Calculated properties

Zn5SeS4 in I-4m2 by DFT (r2SCAN) => electronic contribution to the dielectric constant from r2SCAN 5.61
Ta₂Nb₃Mo₂ in R3̄m by DFT (r2SCAN) => net magnetization 0.00 μ_B/atom
Hf₄PdCu in Cmmm by DFT-PBEsol => bulk modulus B_0 140 GPa
Pd2PtAg in Pmmm by rev-vdW-DF2 => net magnetization 0.00 μ_B/atom
Ti₅Sn₂ in C2/m by DFT-PBEsol => average volume per atom 17.6 Å³/atom
ZrFeCo in Imma by DFT (r2SCAN) => site magnetic moment (max.) 2.56 Bohr magnetons, saturation magnetization 0.75 T, abs((N_↑ − N_↓)/(N_↑ + N_↓)) at E_F 13 %, energy of the lowest non-ferromagnetic order relative to the ferromagnetic state 36 meV per magnetic atom
Ag₆BiF₁₂ in R3̄ by DFT (r2SCAN) => E_f -1.52 eV/atom
CdIn₂GeAs₄ in I4̄2m by r2SCAN+rVV10 => mass density 5.59 g/cm3, energy relative to competing phases 6 meV per atom, E_coh 3.11 eV/atom
Na2HgS2 in P21/c by the Bethe-Salpeter equation (on r2SCAN's bands) => BSE binding energy of the lowest singlet exciton 0.446 eV, energy of the first bright exciton relative to the lowest singlet exciton 271 meV, E(first non-dark singlet) − E(S_1) 85 meV, total oscillator strength of the first bright excitonic transition 0.72 per nm³, lowest bright exciton oscillator strength for optimally polarised light 2.2 per nm³, singlet–triplet exchange splitting of the lowest exciton 262.0 meV
LaRh₆Si₄ in P6̄m2, (101̄1)-oriented surface by DFT (r2SCAN) => surface energy γ 1.96 J m⁻²
ZnAlAsS in R3m by hybrid DFT (HSE06) => calculated minimum direct band gap 2.30 eV
BaAl₃Si in I4mm, (110)-oriented surface by DFT (r2SCAN) => surface energy γ 0.80 J m⁻²
V₃MoO₆ in R3 by HSE06, on the structure from r2SCAN+U, of the electrons alone, at long wavelengths => birefringence magnitude 0.139, refraction index 2.557
Mg₂Ni₂Ga in C2/c by DFT (r2SCAN) => average volume per atom 15.0 Å³/atom
Fe₄Al₃ in I4/mmm by DFT (r2SCAN) => calculated bandgap 0.00 eV
Lu₂HgO₄ in P3̄m1 by DFT (r2SCAN) => mass density 9.73 g/cm3, energy relative to competing phases 8 meV per atom, E_coh 5.79 eV/atom